Simulation summary

hydroxylated α-cristobalite SiO2(101) (single silanols, 4.9 OH/nm²), band of the symmetric C-H stretch of CH3 bonded to Si (3 modes per cell) at the reacting site before the step O-SiMe3* + SiH2Cl2 → O-SiH2Cl* + SiMe3Cl (earlier: SiMe3(NMe2) binds at O-H and loses NMe2 as HNMe2), 1.6 nm² per periodic cell
functional: rev-vdW-DF2
remark: such values missed their lab check in r2SCAN+rVV10
intensity-weighted band center in the harmonic approximation: 2931 cm^-1